First-principles data

Calculations on Zr2Ag3 (P4/nmm) (+2% biaxial strain in the (100) plane) with r²SCAN yield a cell length c of 15.95 Å, a density of 8.625 g/cm3, an average nearest-neighbor distance ⟨d$_{NN}$⟩ of 2.900 Å, a shortest bond length from Ag to its first coordination sphere of 2.852 Å, a longest center-to-vertex distance in the Ag coordination polyhedron of 3.585 Å and an ε$_{zz}$ (z normal to the (100) plane) of -3.047 %.

Calculations on Zn$_{2}$GeTe$_{4}$ (I$\bar{4}$2m, #121) (+1.5% uniaxial strain along [100]) with HSE06 yield a cell length c of 11.47 Å, a density of 5.366 g/cm3, an average nearest-neighbor distance ⟨d$_{NN}$⟩ of 2.619 Å, a shortest bond length from Zn to its first coordination sphere of 2.669 Å, a longest center-to-vertex distance in the Zn coordination polyhedron of 2.671 Å and an avg. transverse strain ε$_{T}$ of -0.397 %.